Simulation summary

Q: What does r2SCAN give for triclinic InGe [P$\bar{1}$]?
A: The V/N is 25.4 Å³ per atom.